First-principles data

We ran r2SCAN + spin-orbit coupling on Sr2V(PO4)3 (space group C2/c) and found that its valence-band spin splitting is 0.00 meV, its linear spin-splitting coefficient for holes is 0.00 eV Å, its CB spin splitting is 0.00 meV and its conduction-band spin-splitting coefficient α is 0.00 eV Å.
We ran r2SCAN + spin-orbit coupling on Pb3Y2Sn3S12 (space group Pmc2_1) and found that its valence-band spin splitting is 4 meV, its linear spin-splitting coefficient for holes is 0.07 eV Å and its CB spin splitting is 0.00 meV.